First-principles data

r2SCAN+rVV10 run on bare ruthenium(0001), reaction Ru(EtCp)2 → C14H17Ru* + H* (by C-H scission; Ru(EtCp)2 = bis(ethylcyclopentadienyl)ruthenium) at a full inhibitor layer of C6H6 (bound by C6H6 → C6H6*; 2.5 per nm²), less one molecule per cell,, cell footprint 1.57 nm² (remark: the inhibitors move aside, over an unknown barrier) finished: reacting C-H distance at the transition state = 1.35 Å, reacting H-Ru distance at the transition state = 1.76 Å, reacting C-Ru distance at the transition state = 2.19 Å
r2SCAN+rVV10 run on bare copper(111), reaction Hf(NMe2)4 → C8H23HfN4* + H* (by C-H scission; Hf(NMe2)4 = tetrakis(dimethylamido)hafnium) at a full inhibitor layer of acetylacetone (enol) (bound by Hacac → C5H7O2* + ½ H2; 2.7 per nm²), less one molecule per cell,, cell footprint 1.48 nm² (remark: the inhibitors move aside, over an unknown barrier) finished: reacting C-H distance at the transition state = 1.92 Å, reacting H-Cu distance at the transition state = 1.86 Å, reacting C-Cu distance at the transition state = 2.63 Å